First-principles data

| Formula | Space group | System | Method | Total magnetic moment per atom [μB/atom] |
|---|---|---|---|---|
| BaCo2Sb2 | Fmmm, #69 | - | LDA | 0.26 |
| HfRu3N4 | Pm-3m, #221 | - | PBEsol | 0.29 |
| Fe6ZnGe | P4/mmm | - | PBEsol+SOC | 1.75 |
| VGaF6 | R-3, #148 | - | MS2 | 0.25 |
| Sc2TiCu3 | Cmmm, #65 | - | rev-vdW-DF2 | 0.16 |
| ZrFe2Ga | Fm-3m, #225 | - | HSE06 | 1.30 |
| MnRh2Al3 | P4/mmm | +3% biaxial strain in the (110) plane | r2SCAN | 0.47 |
| Ti4CoPd | P4/mmm | - | HSE06 | 0.12 |